| Crystal | System | Theory | Remark | Result |
|---|---|---|---|---|
| hafnon (HfSiO₄) | N-vacancy pair (N_{O}–V_{O}), charge +3, C1 symmetry, local vibrational mode: the highest of 2, an asymmetric O-N-Si stretch, in a phonon gap | RPBE at r²SCAN's lattice | its lab check passed, but had no case like this | harmonic wavenumber ν̃ 755 cm-1 |
| Si–Si bond scission by HF₂⁻ in water for the silicon model cluster SiF₃–SiH₂SiH₃ | 3 further explicit waters, etchant at 1 mol/L, associative path | B3LYP-D4/C-PCM | this method missed its lab check | rise in G at 25 °C evaluated between the same two points as the ωB97M-V barrier 73.2 kJ mol⁻¹ |